DFT results

At the r2SCAN+rVV10 level, Ba6Bi2ON [Fm-3m] shows a states at the Fermi level per eV per atom of its element (Ba 5d) of 0.52, a states at the Fermi level per eV per atom of its element (Bi 6s) of 0.009, a states at the Fermi level per eV per atom of its element (Bi 6p) of 0.053, a states at the Fermi level per eV per atom of its element (O 2p) of 0.009 and a states at the Fermi level per eV per atom of its element (N 2p) of 0.011. At the DFT-r2SCAN level, Ba3IrZn2 [Pnma] shows a nearest neighbours (Ir–Zn) of 2.55 Å, a nearest neighbours (Ba–Zn) of 3.20 Å and a nearest neighbours (Ba–Ir) of 3.21 Å.